Calculated properties

With LDA, we obtain for a neutral H interstitial defect (H_i) in AlVC2 (space group P63mc, #186) (supercell of 32 atoms) (remark: doubtful) a net spin moment of the cell of 0.256 μB and a largest spin moment on one atom of 0.087 μB.

With PBE+D3(BJ), we obtain for a neutral Al vacancy (V_Al) (site 1 of 2) in InGaAl2O6 (space group R3, #146) (supercell of 40 atoms) a net spin moment of the cell of 3 μB and a largest spin moment on one atom of 0.343 μB.

With GGA-PBEsol, we obtain for neutral Pd on the Co site (Pd_Co) in L12-ordered CoPd3 (supercell of 32 atoms) (remark: doubtful) a net spin moment of the cell of 22.59 μB.

Calculations on Co substituting for Cu (site 1 of 2) in CaCu2SnSe4 (space group I-4) (1 in 8) with PW91 yield a net spin moment of the cell of 2.078 μB and a largest spin moment on one atom of 1.827 μB.

Calculations on C substituting for N (C_N) (site 4 of 4) in ScInGa2N4 (space group Pm, #6) (site fraction 1/16) with GGA-PBEsol yield a net spin moment of the cell of 1 μB and a largest spin moment on one atom of 0.409 μB.

Calculations on a neutral Hg vacancy (V_Hg) in BaHgO2 (space group R-3m, #166) (supercell of 28 atoms) with r²SCAN yield a net spin moment of the cell of 2 μB and a largest spin moment on one atom of 0.868 μB.

Calculations on a neutral Al vacancy (V_Al) (site 1 of 2) in ordered Ga0.25Al0.75N (space group P-42m, #111) (-3% biaxial strain in the (001) plane, 32-atom supercell) with GGA-PBEsol yield a net spin moment of the cell of 3 μB and a largest spin moment on one atom of 0.420 μB.

Calculations on Al substituting for Ti (Al_Ti) in titanium orthosilicate (TiSiO4) (space group F-43m, #216) (site fraction 1/4) with GGA-PBEsol (remark: doubtful) yield a net spin moment of the cell of 0.184 μB and a largest spin moment on one atom of 0.019 μB.

With PBE+D3(BJ), we obtain for a neutral N interstitial in Ge3Si3N8 (space group P-6) (28-atom cell) a net spin moment of the cell of 1 μB and a largest spin moment on one atom of 0.492 μB.

With rev-vdW-DF2, we obtain for vanadium substituting for W in ordered W0.5Mo0.5Se2 (space group P-6m2, #187) (site fraction 1/4) (remark: doubtful: the moment doesn't fit the electron count, so bands are partly filled on this k-mesh) a net spin moment of the cell of 0.629 μB and a largest spin moment on one atom of 0.274 μB.

With revPBE, we obtain for a neutral N vacancy (next to 1 In and 3 Sc) in InScN2 (space group P3m1) (under -1% of biaxial strain in the (0001) plane, 36-atom cell) a net spin moment of the cell of 0.926 μB and a largest spin moment on one atom of 0.152 μB.

Calculations on a neutral Ga vacancy in hexagonal InGaO3 (space group P63/mmc) (30-atom cell) with GGA-PBEsol yield a net spin moment of the cell of 2.999 μB and a largest spin moment on one atom of 0.424 μB.

Calculations on P substituting for S (P_S) in β-sodium disulfide (+1% (0001) epitaxial strain, dopant fraction 1/16) with GGA-PBE yield a net spin moment of the cell of 1 μB and a largest spin moment on one atom of 0.638 μB.

Calculations on N substituting for O (site 2 of 6) in Ga3AlO6 (space group Cm) (1 in 18) with GGA-PBE yield a net spin moment of the cell of 1 μB and a largest spin moment on one atom of 0.556 μB.

With GGA-PBEsol, we obtain for a neutral Mo vacancy (V_Mo) in molybdenite (molybdenum disulfide) (space group P63/mmc, #194) (+1% biaxial strain in the (0001) plane, 24-atom supercell) (remark: doubtful: the moment doesn't fit the electron count, so bands are partly filled on this k-mesh) a net spin moment of the cell of 1.812 μB and a largest spin moment on one atom of 0.232 μB.

With GGA-PBE, we obtain for V substituting for Hf (site 2 of 2) in Hf3ZrO8 (space group Pmm2) (1 in 6) a net spin moment of the cell of 1 μB and a largest spin moment on one atom of 0.928 μB.

With GGA-PBE, we obtain for Hf substituting for Ta (Hf_Ta) (5-fold site) in TaNbO5 (space group Pmm2, #25) (site fraction 1/4) (remark: doubtful) a net spin moment of the cell of 0.257 μB and a largest spin moment on one atom of 0.023 μB.

With rev-vdW-DF2, we obtain for Sb substituting for Se (Sb_Se) in WMoSe2Te2 (space group P-6m2, #187) (dopant: Sb, 25%) (remark: doubtful) a net spin moment of the cell of 0.121 μB and a largest spin moment on one atom of 0.070 μB.

Calculations on Hg substituting for Al (Hg_Al) in ScIn2AlN4 (space group P-42m, #111) (site fraction 1/4) with LDA yield a net spin moment of the cell of 0.929 μB and a largest spin moment on one atom of 0.152 μB.

Calculations on P substituting for Ge (P_Ge) in zinc-blende germanium carbide (space group F-43m, #216) (site fraction 1/16) with r2SCAN+D3(BJ) (remark: doubtful) yield a net spin moment of the cell of 0.248 μB and a largest spin moment on one atom of 0.007 μB.

With rSCAN, we obtain for a neutral N vacancy (V_N) in willemite-II silicon nitride (supercell of 28 atoms) a net spin moment of the cell of 1 μB and a largest spin moment on one atom of 0.110 μB.

Calculations on Ga substituting for Si in GeSi2O6 (space group C2) (25% Ga) with GGA-PBE yield a net spin moment of the cell of 1 μB and a largest spin moment on one atom of 0.184 μB.

With GGA-PBEsol, we obtain for Cd substituting for Ga (site 2 of 2) in Lu3GaO6 (space group R-3) (1 in 4) a net spin moment of the cell of 1 μB and a largest spin moment on one atom of 0.093 μB.

Calculations on Nb substituting for Ti (Nb_Ti) in ordered Hf0.5Ti0.5O2 (space group I41md, #109) (site fraction 1/6) with GGA-PBE yield a net spin moment of the cell of 1 μB and a largest spin moment on one atom of 0.233 μB.

Calculations on a neutral Si vacancy in alpha-cristobalite SiO2 (space group P43212) (24-atom cell) with LDA yield a net spin moment of the cell of 4 μB and a largest spin moment on one atom of 0.764 μB.

With r²SCAN, we obtain for Si substituting for N (Si_N) in sodium nitrate (NaNO3) (space group C2/c, #15) (site fraction 1/6) a net spin moment of the cell of 1 μB and a largest spin moment on one atom of 0.248 μB.

With WC, we obtain for Cd substituting for Na (Cd_Na) in NaIO2F2 (space group Cmcm, #63) (site fraction 1/4) (remark: doubtful) a net spin moment of the cell of 0.333 μB and a largest spin moment on one atom of 0.060 μB.

With LDA+U, we obtain for Mo substituting for Ta (Mo_Ta) in monoclinic lanthanum tantalate (site fraction 1/4) a net spin moment of the cell of 1 μB and a largest spin moment on one atom of 0.810 μB.

Calculations on Bi substituting for Ge (site 2 of 2) in SnGeSiN4 (space group Pm) (1 in 4) with PBE0 (remark: doubtful) yield a net spin moment of the cell of 0.500 μB and a largest spin moment on one atom of 0.125 μB.

With PBE+D3(BJ), we obtain for As substituting for Se in Ga4SeS3 (space group P3m1) (under -2.4% of biaxial strain in the (0001) plane, 1 in 4) (remark: doubtful: the moment doesn't fit the electron count, so bands are partly filled on this k-mesh) a net spin moment of the cell of 0.556 μB and a largest spin moment on one atom of 0.145 μB.

Calculations on a neutral S vacancy (V_S) (site 1 of 2) in hafnium disulfide (HfS2) (space group P63mc, #186) (supercell of 24 atoms) with PBE+D3(BJ) (remark: doubtful: the moment doesn't fit the electron count, so bands are partly filled on this k-mesh) yield a net spin moment of the cell of 1.137 μB and a largest spin moment on one atom of 0.123 μB.

With r2SCAN+rVV10, we obtain for a neutral Sb vacancy (site 1 of 6) in Ga5AlSb6 (space group P3m1) (36-atom cell) (remark: doubtful) a net spin moment of the cell of 0.111 μB and a largest spin moment on one atom of 0.017 μB.